Compound	Space group	System	Theory	Lowest optical phonon at the zone centre (negative if imaginary) [cm⁻¹]
C$_{7}$H$_{4}$NiO$_{2}$S$_{7}$	C2/c, No. 15	at 4 GPa	MACE-MPA-0+D3(BJ) (machine-learned potential)	37.43
Ta$_{2}$AgCo$_{3}$Ni$_{2}$	Cmmm, No. 65	-	PBEsol	105.9
LaNiCoSn₂	P4/nmm	-	PET-OMat-S (machine-learned potential)	31.15
V$_{11}$Cu	Immm, No. 71	-	PBEsol	149.0